Relaxed structures from a DFT study of Ru on In's site in InAl3As4 (P-43m)

They can include metastable forms and reference structures, such as a clean host or a free molecule. Learned potentials proposed many of the starting structures, and made any amorphous part.

A periodic cell (Al18As24In5Ru, charge -1, atomic moments summing to 1.4 μB), relaxed in r2SCAN:
48
Lattice="-5.7807 -5.7807 5.7807 -5.7807 5.7807 5.7807 -5.7807 0 -11.5614" pbc="T T T"
As -7.327 1.534 -7.275
Al -8.713 -2.967 -5.78
In -5.817 -0.001 -5.798
Al -8.706 2.974 -5.797
As -10.119 -4.446 -4.338
As -7.318 -1.531 -4.296
As -10.063 1.54 -4.29
Al -11.551 -2.965 -2.934
Al -5.791 -2.89 -2.896
Al -8.682 0.008 -2.915
Al -2.899 0.006 -2.907
Al -11.574 2.97 -2.935
As -7.268 -4.277 -1.49
As -10.054 -1.529 -1.541
As -4.289 -1.495 -1.52
As -13.045 1.528 -1.545
As -7.286 1.495 -1.506
As -10.05 4.284 -1.497
Al -8.669 -2.887 -0.002
In -11.556 -0.001 -0.037
In -5.778 -0.002 0.027
Al -8.669 2.89 -0.003
As -1.446 -1.324 1.443
As -10.073 -4.278 1.485
As -13.048 -1.491 1.512
As -7.282 -1.527 1.535
As -10.053 1.496 1.502
As -4.295 1.527 1.541
As -7.288 4.287 1.49
Al -5.789 -2.968 2.928
Al -11.551 -2.889 2.889
Al -14.44 0.007 2.901
Al -8.658 0.007 2.909
Al -2.911 -0.004 2.908
Al -5.768 2.969 2.928
As -7.225 -4.447 4.336
As -10.02 -1.534 4.287
As -4.289 -1.538 4.284
As -7.279 1.54 4.286
Al -8.627 -2.967 5.775
In -11.52 -0.001 5.786
In -5.778 0 5.776
Al -8.633 2.975 5.793
As -7.269 -1.532 7.27
As -10.014 1.532 7.268
Al -8.648 -0.003 8.648
As -10.113 -1.328 10.111
Ru -11.559 0.001 11.557

A periodic cell (Al18As24In5Ru, charge +1), relaxed in r2SCAN:
48
Lattice="-5.7807 -5.7807 5.7807 -5.7807 5.7807 5.7807 -5.7807 0 -11.5614" pbc="T T T"
Al -8.656 0.05 -8.679
As -7.307 1.535 -7.259
Al -8.682 -2.899 -5.835
In -5.792 -0.005 -5.765
Al -8.693 2.924 -5.739
As -10.178 -4.389 -4.404
As -7.314 -1.536 -4.29
As -10.048 1.494 -4.274
Al -11.604 -2.905 -2.909
Al -8.665 -0.018 -2.893
Al -2.879 -0.034 -2.878
Al -11.515 2.923 -2.923
Al -5.775 2.872 -2.883
As -7.304 -4.29 -1.541
As -10.047 -1.549 -1.539
As -4.302 -1.504 -1.517
As -13.051 1.538 -1.548
As -7.286 1.488 -1.501
As -10.054 4.287 -1.5
Al -8.67 -2.921 -0.009
In -11.549 -0.008 -0.05
In -5.787 -0.006 0.029
Ru -0.006 0.004 -0.003
Al -8.671 2.882 -0.008
As -1.403 -1.383 1.388
As -10.039 -4.288 1.524
As -13.038 -1.5 1.5
As -7.292 -1.545 1.52
As -10.055 1.489 1.486
As -4.295 1.539 1.539
As -7.287 4.291 1.482
Al -5.742 -2.904 2.893
Al -14.464 -0.035 2.862
Al -8.677 -0.019 2.877
Al -11.569 2.872 2.866
Al -5.832 2.926 2.91
As -4.259 -1.491 4.246
As -10.025 -1.542 4.271
As -7.297 1.494 4.262
As -7.17 -4.387 4.392
In -11.546 -0.008 5.743
Al -8.652 2.921 5.727
Al -8.66 -2.899 5.824
In -5.78 0.01 5.771
As -10.042 1.533 7.249
As -7.304 -1.483 7.302
Al -8.689 0.052 8.667
As -10.169 -1.376 10.168

A periodic cell (Al18As24In5Ru, charge +3, atomic moments summing to 1.4 μB), relaxed in r2SCAN with forces of up to 0.11 eV/Å left:
48
Lattice="-5.7807 -5.7807 5.7807 -5.7807 5.7807 5.7807 -5.7807 0 -11.5614" pbc="T T T"
As -7.155 -1.365 -10.185
Al -8.68 0.079 -8.656
As -7.307 1.541 -7.248
Al -8.649 -2.883 -5.849
In -5.796 -0.006 -5.749
Al -8.671 2.909 -5.705
As -10.177 -4.372 -4.402
As -7.307 -1.541 -4.279
As -10.047 1.487 -4.273
Al -11.625 -2.888 -2.885
Al -8.658 -0.03 -2.885
Al -2.903 -0.043 -2.889
Al -11.476 2.901 -2.892
Al -5.784 2.87 -2.883
As -7.296 -4.282 -1.539
As -10.031 -1.562 -1.537
As -4.304 -1.49 -1.501
As -13.032 1.538 -1.538
As -7.294 1.494 -1.5
As -10.054 4.312 -1.493
Al -8.67 -2.938 0
In -11.516 -0.017 -0.044
In -5.817 -0.018 0.031
Al -8.668 2.885 -0.002
As -10.046 -4.283 1.533
As -7.304 -1.557 1.528
As -13.027 -1.482 1.494
As -10.044 1.496 1.495
As -4.313 1.54 1.538
As -7.284 4.318 1.48
Al -5.717 -2.89 2.877
Al -14.435 -0.043 2.88
Al -8.682 -0.032 2.878
Al -11.565 2.87 2.872
Al -5.866 2.909 2.885
As -10.03 -1.547 4.268
As -4.252 -1.494 4.25
As -7.293 1.488 4.267
As -7.166 -4.375 4.405
In -11.537 -0.008 5.735
Al -8.667 2.902 5.703
Ru -5.781 -5.761 5.782
Al -8.69 -2.884 5.845
In -5.775 0.007 5.771
As -10.037 1.535 7.247
As -7.305 -1.483 7.303
Al -8.658 0.08 8.648
As -10.193 -1.361 10.187

A periodic cell (Al18As24In5Ru, charge -3), relaxed in r2SCAN:
48
Lattice="-5.7807 -5.7807 5.7807 -5.7807 5.7807 5.7807 -5.7807 0 -11.5614" pbc="T T T"
As -7.128 -1.23 -10.191
As -10.065 -1.583 -7.262
As -7.365 1.539 -7.282
Ru -11.548 -5.555 -5.775
Al -8.74 -3.037 -5.754
In -11.552 -0.028 -5.778
In -5.841 0.023 -5.818
Al -8.742 3.023 -5.822
As -13.037 -1.573 -4.287
As -7.317 -1.523 -4.302
As -10.069 1.556 -4.291
As -10.05 -4.479 -4.246
Al -2.924 0.014 -2.953
Al -11.613 3.005 -2.955
Al -11.541 -3.023 -2.941
Al -5.793 -2.867 -2.878
Al -14.446 -0.062 -2.863
Al -8.681 0.02 -2.921
As -10.054 -1.51 -1.537
As -4.28 -1.482 -1.515
As -13.052 1.521 -1.546
As -7.274 1.51 -1.513
As -10.051 4.276 -1.48
As -7.229 -4.258 -1.438
As -15.974 -1.231 -1.362
Al -8.657 -2.845 0.005
In -11.552 0.02 -0.03
In -5.765 0.024 0.034
Al -8.662 2.888 0.005
As -10.088 -4.256 1.448
As -13.04 -1.477 1.524
As -7.258 -1.507 1.546
As -10.049 1.508 1.524
As -7.271 4.281 1.487
As -4.274 1.522 1.561
Al -11.531 -2.868 2.884
Al -2.874 -0.066 2.874
Al -8.639 0.019 2.927
Al -5.785 -3.026 2.956
Al -14.399 0.013 2.965
Al -5.72 3.003 2.97
As -7.275 -4.481 4.266
As -10.001 -1.529 4.303
As -7.262 1.555 4.307
Al -8.589 -3.03 5.766
In -11.475 0.018 5.82
Al -8.585 3.024 5.839
As -9.962 1.537 7.295

A periodic cell (Al18As24In5Ru, charge -3, atomic moments summing to 1.5 μB), relaxed in r2SCAN:
48
Lattice="-5.7807 -5.7807 5.7807 -5.7807 5.7807 5.7807 -5.7807 0 -11.5614" pbc="T T T"
As -10.055 -1.522 -7.285
As -7.294 1.512 -7.302
In -5.786 0.015 -5.799
Al -8.7 2.942 -5.84
Al -8.743 -2.96 -5.741
As -10.204 -4.432 -4.429
As -7.304 -1.497 -4.292
As -10.066 1.54 -4.293
Al -11.525 -2.963 -2.97
Al -5.792 -2.863 -2.887
Al -14.462 -0.033 -2.876
Al -8.685 0.027 -2.909
Al -11.613 2.947 -2.93
Al -2.828 0.062 -2.829
As -7.296 -4.267 -1.51
As -10.063 -1.505 -1.528
As -4.264 -1.498 -1.511
As -15.869 -1.401 -1.467
As -13.079 1.518 -1.517
As -7.279 1.514 -1.504
As -10.049 4.285 -1.52
Al -8.667 -2.855 0
In -11.583 0.002 -0.027
In -5.758 0.003 0.014
Al -8.672 2.914 -0.001
As -10.045 -4.264 1.507
As -13.074 -1.495 1.504
As -7.272 -1.499 1.524
As -1.465 -1.398 1.458
As -10.066 1.511 1.5
As -4.263 1.515 1.512
As -7.291 4.289 1.513
Al -14.512 0.061 2.823
Al -11.552 -2.863 2.882
Al -8.656 0.028 2.905
Al -2.875 -0.035 2.87
Al -5.729 2.947 2.924
Al -5.812 -2.963 2.964
As -10.034 -1.502 4.283
As -7.276 1.542 4.29
As -7.135 -4.429 4.421
Al -8.595 -2.958 5.738
In -11.55 0.013 5.788
In -5.777 -0.022 5.774
Al -8.64 2.943 5.838
Ru -5.779 5.629 5.773
As -7.278 -1.517 7.276
As -10.046 1.511 7.298

A periodic cell (Al18As24In5Ru, charge -2, atomic moments summing to 2.1 μB), relaxed in r2SCAN:
48
Lattice="-5.7807 -5.7807 5.7807 -5.7807 5.7807 5.7807 -5.7807 0 -11.5614" pbc="T T T"
Al -8.629 -0.036 -8.71
As -7.292 1.513 -7.299
Al -8.716 -2.925 -5.757
In -5.783 0.007 -5.803
Al -8.709 2.92 -5.825
As -10.146 -4.359 -4.367
As -12.977 4.361 -4.364
As -7.287 -1.501 -4.285
As -10.06 1.512 -4.282
Al -11.537 -2.927 -2.937
Al -5.781 -2.878 -2.887
Al -8.675 0.007 -2.9
Al -2.844 0.039 -2.854
Al -11.603 2.918 -2.928
As -7.288 -4.276 -1.506
As -10.06 -1.503 -1.512
As -4.256 -1.507 -1.51
As -13.082 1.512 -1.512
As -7.279 1.505 -1.501
As -10.054 4.273 -1.521
Al -8.67 -2.878 -0.002
In -11.585 0 -0.016
In -5.753 0.001 0.005
Al -8.67 2.905 -0.002
As -10.052 -4.276 1.501
As -13.082 -1.504 1.503
As -7.277 -1.5 1.505
As -10.062 1.504 1.497
As -4.258 1.511 1.508
As -7.284 4.277 1.512
Al -14.495 0.04 2.848
Al -11.561 -2.879 2.88
Al -5.803 -2.926 2.931
Al -8.664 0.008 2.894
Al -5.738 2.918 2.922
As -10.05 -1.505 4.276
As -4.266 -1.509 4.264
As -7.28 1.513 4.278
As -7.195 -4.358 4.361
As -4.362 4.359 4.357
Al -8.622 -2.925 5.753
In -11.553 0.006 5.791
In -5.778 -0.018 5.776
Al -8.631 2.919 5.822
Ru -5.779 5.779 5.776
As -7.291 -1.506 7.291
As -10.05 1.513 7.294
Al -8.71 -0.035 8.705

A periodic cell (Al18As24In5Ru, atomic moments summing to 0.7 μB), relaxed in r2SCAN:
48
Lattice="-5.7807 -5.7807 5.7807 -5.7807 5.7807 5.7807 -5.7807 0 -11.5614" pbc="T T T"
Al -8.692 0.037 -8.646
As -7.292 1.53 -7.269
Al -8.688 -2.921 -5.819
In -11.554 0.021 -5.785
In -5.779 0.003 -5.773
Al -8.666 2.95 -5.779
Ru -11.554 5.7 -5.786
As -10.171 -4.413 -4.435
As -13.051 -1.491 -4.281
As -7.313 -1.523 -4.298
As -10.045 1.537 -4.291
Al -11.573 -2.937 -2.944
Al -5.789 -2.89 -2.909
Al -14.417 0.037 -2.916
Al -8.669 0.008 -2.905
Al -11.541 2.968 -2.94
Al -2.866 -0.008 -2.847
As -10.044 -1.542 -1.551
As -13.032 1.549 -1.554
As -7.3 -4.279 -1.535
As -4.302 -1.497 -1.506
As -7.278 1.499 -1.496
As -10.04 4.297 -1.507
As -15.848 -1.343 -1.447
In -11.542 0.002 -0.055
Al -8.663 -2.897 -0.002
In -5.781 0.003 0.045
Al -8.662 2.899 0
As -1.48 -1.335 1.445
As -10.029 -4.279 1.528
As -13.022 -1.493 1.5
As -7.279 -1.539 1.544
As -10.049 1.498 1.494
As -7.285 4.304 1.501
As -4.297 1.548 1.551
Al -14.462 -0.01 2.842
Al -11.54 -2.89 2.903
Al -5.759 -2.938 2.941
Al -8.657 0.007 2.901
Al -5.789 2.967 2.935
As -10.014 -1.525 4.29
As -4.276 -1.497 4.277
As -7.285 1.538 4.289
As -7.166 -4.411 4.436
Al -8.641 -2.918 5.816
In -11.544 0.005 5.763
Al -8.66 2.95 5.779
As -10.037 1.53 7.271

A periodic cell (Al18As24In5Ru, charge +2, atomic moments summing to 0.7 μB), relaxed in r2SCAN:
48
Lattice="-5.7807 -5.7807 5.7807 -5.7807 5.7807 5.7807 -5.7807 0 -11.5614" pbc="T T T"
As -7.152 -1.367 -10.165
As -10.026 -1.486 -7.311
As -7.302 1.541 -7.262
Al -8.658 -2.893 -5.846
In -5.793 -0.004 -5.76
Al -8.673 2.921 -5.727
As -10.186 -4.379 -4.39
As -7.311 -1.538 -4.282
As -10.04 1.492 -4.282
Al -11.611 -2.882 -2.897
Al -8.658 -0.019 -2.888
Al -2.894 -0.033 -2.881
Al -14.44 0.073 -2.895
Al -11.486 2.914 -2.915
Al -5.774 2.871 -2.885
As -7.293 -4.284 -1.537
As -10.038 -1.549 -1.538
As -4.305 -1.495 -1.508
As -13.028 1.543 -1.545
As -7.285 1.498 -1.502
As -10.048 4.309 -1.501
Al -8.664 -2.919 -0.007
In -11.527 -0.003 -0.044
In -5.797 -0.001 0.026
Al -8.666 2.888 -0.006
As -10.038 -4.281 1.523
As -13.024 -1.489 1.492
As -7.287 -1.545 1.522
As -10.046 1.498 1.492
As -4.306 1.545 1.537
As -7.285 4.314 1.485
Al -5.722 -2.883 2.884
Al -14.438 -0.035 2.867
Al -8.674 -0.02 2.874
Al -2.89 0.071 2.884
Al -11.563 2.872 2.869
Al -5.851 2.919 2.9
As -10.02 -1.542 4.266
As -7.293 1.494 4.269
As -7.15 -4.376 4.381
In -11.533 -0.006 5.743
Al -8.661 2.916 5.715
Ru -5.781 -5.763 5.778
Al -8.671 -2.89 5.837
In -5.774 0.011 5.769
As -7.303 -1.476 7.3
As -10.034 1.538 7.255
As -10.191 -1.36 10.158

A periodic cell (Al36As48In11Ru, charge -1, atomic moments summing to 1.4 μB), relaxed in r2SCAN:
96
Lattice="5.7807 11.5614 5.7807 5.7807 5.7807 -11.5614 -5.7807 11.5614 -5.7807" pbc="T T T"
As 1.423 18.671 -15.9
Al -0.016 14.537 -14.492
Al 2.888 17.344 -14.451
Al 2.898 23.13 -14.441
As 4.271 13.07 -13.068
As 1.512 15.843 -13.051
As 4.27 18.862 -13.07
In 5.777 11.546 -11.563
In 0.002 11.586 -11.585
Al 2.891 14.452 -11.555
In 0 17.36 -11.568
In 5.78 17.361 -11.56
Al 2.896 20.247 -11.562
As 4.28 10.029 -10.063
As 7.284 13.065 -10.055
As -1.496 15.837 -10.062
As 4.279 15.843 -10.056
As 1.513 18.861 -10.051
As 7.285 18.861 -10.054
As 4.281 21.646 -10.064
As 1.517 13.064 -10.047
Al 2.886 5.79 -8.672
Al 5.798 8.602 -8.711
Al 2.897 11.533 -8.674
Al 0.008 14.456 -8.665
Al 5.783 14.456 -8.668
Al 2.892 17.345 -8.667
Al 5.785 20.253 -8.676
Al 2.891 23.142 -8.671
Al 8.66 23.131 -8.68
As 4.259 7.303 -7.281
As 7.28 10.042 -7.307
As 1.497 10.056 -7.275
As -1.508 13.08 -7.299
As 4.268 13.069 -7.295
As 1.501 15.853 -7.271
As 7.276 15.852 -7.291
As 4.268 18.87 -7.297
As 1.5 21.634 -7.283
As 7.301 21.615 -7.28
As 4.276 24.671 -7.316
As 10.114 18.705 -7.215
In -0.022 5.802 -5.775
Al 2.893 8.677 -5.767
Al -2.929 8.752 -5.798
In -0.009 11.579 -5.779
In 5.807 11.582 -5.79
Al -2.942 14.375 -5.757
Al 2.892 14.457 -5.776
Al 8.721 14.548 -5.76
In -0.014 17.357 -5.754
In 5.785 17.366 -5.784
Al 2.887 20.244 -5.776
Al 8.704 20.175 -5.805
As 1.512 7.283 -4.259
As -1.494 10.063 -4.268
As 4.29 10.075 -4.277
As 1.508 13.081 -4.265
As 7.317 13.11 -4.284
As -1.533 15.818 -4.279
As 4.277 15.853 -4.28
As 10.137 16.029 -4.336
As 7.281 18.866 -4.267
As 4.281 21.635 -4.291
As 1.495 18.883 -4.248
Al 2.885 5.751 -2.88
Al 0.002 8.673 -2.888
Al 5.782 8.676 -2.885
Al 2.892 11.565 -2.885
Al -0.003 14.467 -2.881
Al 5.783 14.465 -2.891
Al 2.889 17.36 -2.887
Al 5.771 20.242 -2.895
Al 2.885 23.125 -2.892
Al 0.021 20.322 -2.845
As 1.496 4.245 -1.498
As 4.263 7.288 -1.51
As 1.504 10.062 -1.5
As 4.263 13.09 -1.51
As 1.497 15.865 -1.498
As 7.273 15.852 -1.498
As -1.512 18.897 -1.512
As 4.247 18.884 -1.502
As 1.447 21.788 -1.431
Ru -0.002 0.01 -0.01
Al 2.891 8.675 0.006
In 5.775 11.585 0.007
Al 2.883 14.471 0.008
Al 8.664 14.46 -0.005
In -0.001 17.397 0
As 4.269 10.07 1.497
As 7.292 13.082 1.505
As 4.28 15.831 1.525
As 1.509 18.892 1.51
Al 2.895 11.577 2.896
Al 5.753 14.389 2.93

A periodic cell (Al36As48In11Ru, charge +1), relaxed in r2SCAN:
96
Lattice="5.7807 11.5614 5.7807 5.7807 5.7807 -11.5614 -5.7807 11.5614 -5.7807" pbc="T T T"
As 1.376 18.729 -15.963
Al 0.035 14.475 -14.469
Al 2.871 17.315 -14.466
Al 2.901 11.546 -14.438
As 4.264 13.086 -13.074
As 1.5 15.847 -13.053
As 4.25 18.85 -13.088
As 4.258 24.621 -13.08
In 0.001 11.587 -11.55
In 5.777 11.592 -11.562
Al 2.892 14.46 -11.554
In 5.779 17.349 -11.559
In -0.003 17.361 -11.551
Al 2.885 20.228 -11.564
In 5.777 23.13 -11.562
Ru 5.78 28.892 -11.555
Al 2.907 8.66 -11.513
As 4.274 10.082 -10.055
As -1.506 15.846 -10.057
As 4.271 15.85 -10.054
As 4.282 21.613 -10.062
As 1.509 13.085 -10.045
As 7.29 13.081 -10.048
As 1.509 18.857 -10.045
As 7.308 18.852 -10.028
As 7.295 24.616 -10.042
Al 2.897 5.83 -8.689
Al -0.021 8.693 -8.656
Al 5.738 8.657 -8.693
Al 8.655 11.544 -8.682
Al -2.913 11.611 -8.66
Al 2.882 11.57 -8.663
Al 0.003 14.474 -8.667
Al 5.774 14.46 -8.675
Al 2.886 17.347 -8.66
Al 5.785 20.233 -8.661
Al 2.9 23.124 -8.682
Al 8.69 17.315 -8.648
As 4.261 7.302 -7.279
As 7.275 10.027 -7.312
As 1.5 10.065 -7.283
As -1.503 13.082 -7.295
As 4.263 13.087 -7.292
As 7.27 15.849 -7.283
As 1.498 15.855 -7.266
As 4.256 18.872 -7.281
As 1.506 21.637 -7.288
As 7.303 21.597 -7.262
As 4.279 24.655 -7.316
As 10.189 18.727 -7.148
Al 2.901 2.913 -5.796
In 0.007 5.806 -5.775
Al 2.889 8.694 -5.772
In 0.006 11.581 -5.779
In 5.787 11.577 -5.807
Al -2.916 14.438 -5.818
Al 2.888 14.465 -5.771
Al 8.685 14.476 -5.818
In -0.029 17.358 -5.77
In 5.764 17.363 -5.781
Al 2.869 20.247 -5.77
Al -2.912 8.694 -5.74
As 10.169 15.963 -4.389
As 1.512 7.304 -4.267
As -1.496 10.067 -4.277
As 4.292 10.076 -4.28
As 1.513 13.077 -4.267
As 7.315 13.091 -4.288
As -1.534 15.81 -4.283
As 4.27 15.858 -4.27
As 7.262 18.869 -4.264
As 4.244 21.641 -4.259
As 1.488 18.872 -4.241
Al 0.044 2.879 -2.869
Al 2.894 5.789 -2.894
Al 0.002 8.68 -2.885
Al 5.785 8.684 -2.889
Al 2.897 11.566 -2.89
Al -0.007 14.448 -2.891
Al 5.786 14.466 -2.905
Al 2.875 17.344 -2.875
Al -0.042 20.259 -2.869
As 1.503 4.301 -1.503
As 4.265 7.306 -1.513
As 1.504 10.068 -1.506
As 4.275 13.091 -1.52
As 1.497 15.831 -1.495
As 7.298 15.859 -1.531
As 4.241 18.874 -1.496
As 1.386 21.746 -1.385
Al 2.882 8.679 -0.002
In 5.775 11.581 -0.013
Al 2.896 14.45 0.009
As 4.274 10.068 1.492
As 7.293 13.088 1.485
As 4.295 15.815 1.526

A periodic cell (Al36As48In11Ru, charge -2, atomic moments summing to 2.1 μB), relaxed in r2SCAN:
96
Lattice="5.7807 11.5614 5.7807 5.7807 5.7807 -11.5614 -5.7807 11.5614 -5.7807" pbc="T T T"
As 1.501 15.835 -13.08
Al 2.881 14.455 -11.571
In -0.002 17.349 -11.584
Al 2.894 20.236 -11.569
As 4.279 10.041 -10.06
As 1.509 13.065 -10.053
As -1.501 15.837 -10.067
As 4.283 15.833 -10.064
As 1.511 18.848 -10.056
As 4.278 21.622 -10.059
Al 5.817 8.621 -8.717
Al 2.896 11.541 -8.679
Al -0.01 14.44 -8.668
Al 5.795 14.458 -8.662
Al 2.893 17.331 -8.673
Al 0.001 20.229 -8.669
Al 5.793 20.236 -8.675
Al 2.888 23.12 -8.663
Al 5.741 26.054 -8.718
As 4.266 7.289 -7.309
As 7.278 10.05 -7.293
As 1.495 10.056 -7.281
As -1.529 13.07 -7.295
As 4.27 13.068 -7.295
As 1.499 15.834 -7.284
As 7.3 15.835 -7.28
As 4.276 18.849 -7.297
As 1.502 21.612 -7.275
As 7.295 21.61 -7.278
As 4.268 24.639 -7.294
Al 2.893 8.659 -5.79
In -0.024 11.568 -5.782
In 5.793 11.569 -5.781
Al 2.892 14.448 -5.778
In -0.001 17.349 -5.768
In 5.801 17.348 -5.782
Al 2.901 20.225 -5.771
Al 8.718 20.182 -5.815
In 5.774 23.122 -5.79
Al -2.938 14.401 -5.743
Al 8.72 14.495 -5.739
As -4.367 12.974 -4.366
As 10.151 15.927 -4.369
As 1.507 7.284 -4.271
As -1.519 10.055 -4.28
As 4.277 10.054 -4.282
As 1.504 13.067 -4.269
As 7.296 13.073 -4.271
As -1.513 15.831 -4.284
As 4.286 15.832 -4.279
As 7.308 18.844 -4.272
As 1.509 18.854 -4.265
As 4.278 21.618 -4.271
Al 2.881 5.76 -2.885
Al -0.011 8.674 -2.898
Al -2.941 11.589 -2.94
Al 2.888 11.55 -2.887
Al 5.789 14.445 -2.879
Al -0.009 14.456 -2.886
Al -2.877 17.337 -2.877
Al 2.898 17.339 -2.892
Al 8.716 17.292 -2.936
Al 5.787 20.216 -2.904
Al 0.04 20.276 -2.841
Al 2.844 23.074 -2.845
As 1.502 4.26 -1.502
As -1.514 7.283 -1.513
As 4.265 7.287 -1.51
As 1.497 10.052 -1.497
As -1.524 13.066 -1.523
As 4.263 13.068 -1.505
As 1.503 15.841 -1.503
As 7.291 15.836 -1.502
As -1.511 18.867 -1.51
As 4.266 18.858 -1.511
As 1.411 21.708 -1.411
Ru -0.002 0.002 -0.001
In -0.001 5.77 -0.001
Al 2.898 8.677 0.015
In -0.002 11.587 -0.001
In 5.779 11.568 0.02
Al 8.657 14.435 0.008
Al 2.886 14.455 0.014
In 5.771 17.341 -0.007
In -0.002 17.367 -0.002
Al 2.842 20.274 -0.039
As 1.51 7.281 1.511
As 4.281 10.055 1.518
As 1.52 13.059 1.521
As 7.289 13.063 1.528
As 4.284 15.83 1.513
As 1.507 18.862 1.507
Al 2.942 11.589 2.943
Al 5.746 14.402 2.938
Al 2.877 17.334 2.878
As 4.365 12.976 4.365

A periodic cell (Al36As48In11Ru, atomic moments summing to 0.7 μB), relaxed in r2SCAN:
96
Lattice="5.7807 11.5614 5.7807 5.7807 5.7807 -11.5614 -5.7807 11.5614 -5.7807" pbc="T T T"
Al 0.026 14.501 -14.481
Al 2.893 11.557 -14.444
As 1.512 15.852 -13.055
As 4.261 24.638 -13.075
In -0.029 11.599 -11.56
Al 2.893 14.461 -11.556
In -0.001 17.364 -11.568
Al 2.883 20.241 -11.571
In 5.777 23.149 -11.557
As 4.272 10.062 -10.07
As -1.497 15.852 -10.056
As 4.274 15.858 -10.058
As 1.504 18.865 -10.054
As 7.282 18.871 -10.05
As 4.269 21.632 -10.066
As 1.506 13.081 -10.05
As 7.289 13.079 -10.047
Al 2.926 5.809 -8.724
Al 5.766 8.624 -8.729
Al -0.014 8.694 -8.665
Al 2.89 11.56 -8.673
Al 0.011 14.477 -8.663
Al 5.773 14.465 -8.674
Al 2.885 17.356 -8.666
Al 8.662 17.365 -8.658
Al 5.772 20.253 -8.668
Al 2.891 23.142 -8.681
Al -2.931 11.59 -8.619
As 4.268 7.301 -7.296
As 7.272 10.027 -7.329
As 1.504 10.067 -7.28
As -1.497 13.088 -7.288
As 4.265 13.083 -7.293
As 1.501 15.869 -7.262
As 7.268 15.862 -7.292
As 4.252 18.881 -7.282
As 1.5 21.649 -7.283
As 7.276 21.628 -7.27
As 4.27 24.675 -7.317
As 10.089 18.776 -7.211
Al 2.893 2.915 -5.786
In 0.008 5.795 -5.788
Al 2.9 8.689 -5.778
In 0.008 11.585 -5.774
In 5.803 11.578 -5.81
Al -2.929 14.411 -5.788
Al 2.89 14.468 -5.772
Al 8.704 14.513 -5.804
In 5.764 17.368 -5.786
Al 8.667 20.228 -5.782
Al 2.87 20.26 -5.763
Al -2.89 8.701 -5.746
In -0.015 17.369 -5.745
As -4.366 12.895 -4.378
As 10.213 15.973 -4.407
As 1.523 7.293 -4.271
As -1.472 10.065 -4.262
As 4.296 10.083 -4.282
As 1.515 13.083 -4.263
As 7.313 13.107 -4.298
As -1.535 15.814 -4.282
As 4.271 15.862 -4.272
As 7.268 18.871 -4.274
As 1.49 18.893 -4.228
As 4.238 21.653 -4.247
Al -0.004 2.875 -2.859
Al 2.898 5.781 -2.88
Al 0.023 8.675 -2.879
Al 5.786 8.69 -2.886
Al -2.891 11.548 -2.902
Al 2.903 11.571 -2.885
Al -0.003 14.461 -2.887
Al 5.789 14.47 -2.903
Al 2.883 17.357 -2.874
Al -0.014 20.296 -2.829
As 1.5 4.282 -1.499
As -1.507 7.3 -1.509
As 4.276 7.306 -1.499
As 1.516 10.073 -1.493
As -1.523 13.082 -1.523
As 4.282 13.093 -1.509
As 1.497 15.85 -1.496
As 7.309 15.863 -1.539
As 4.26 18.879 -1.498
As 1.409 21.739 -1.32
In 0 5.798 0.001
Al 2.897 8.687 0.017
In -0.006 11.589 -0.006
In 5.776 11.587 0.011
Al 2.892 14.466 0.007
As 4.272 10.087 1.519
As 7.287 13.093 1.509
As 4.292 15.831 1.517
As 1.517 18.854 1.517
Al 2.884 5.772 2.885
Ru 5.756 11.621 5.739

A periodic cell (Al18As24In5Ru, charge +2, net moment 1 μB), relaxed in HSE06 with forces of up to 0.10 eV/Å left:
48
Lattice="-5.7807 -5.7807 5.7807 -5.7807 5.7807 5.7807 -5.7807 0 -11.5614" pbc="T T T"
As -7.145 -1.365 -10.183
As -7.305 1.546 -7.258
Al -8.658 -2.893 -5.856
In -5.793 0 -5.757
Al -8.676 2.926 -5.717
As -10.193 -4.385 -4.403
As -7.313 -1.543 -4.288
As -10.042 1.493 -4.28
Al -11.614 -2.89 -2.902
Al -8.658 -0.019 -2.892
Al -2.886 -0.042 -2.881
Al -11.482 2.927 -2.921
Al -5.77 2.872 -2.884
As -13.024 1.545 -1.553
As -7.302 -4.287 -1.542
As -10.042 -1.553 -1.544
As -4.31 -1.492 -1.511
As -7.285 1.497 -1.508
As -10.05 4.306 -1.493
Al -8.665 -2.919 -0.005
In -11.524 -0.002 -0.045
In -5.801 0.001 0.027
Al -8.665 2.886 -0.007
As -10.032 -4.285 1.528
As -13.02 -1.489 1.494
As -7.284 -1.549 1.528
As -10.046 1.498 1.494
As -4.311 1.548 1.545
As -7.282 4.309 1.477
Al -5.72 -2.891 2.886
Al -14.445 -0.043 2.866
Al -8.675 -0.02 2.876
Al -2.881 0.078 2.88
Al -11.566 2.87 2.869
Al -5.854 2.932 2.908
As -4.243 -1.483 4.241
As -10.016 -1.547 4.273
As -7.29 1.491 4.266
As -7.14 -4.384 4.393
In -11.532 -0.001 5.74
Al -8.659 2.92 5.703
Ru -5.784 -5.757 5.785
Al -8.67 -2.894 5.846
In -5.772 0.011 5.77
As -7.305 -1.475 7.306
As -10.028 1.541 7.251
Al -8.669 0.077 8.67
As -10.205 -1.352 10.182
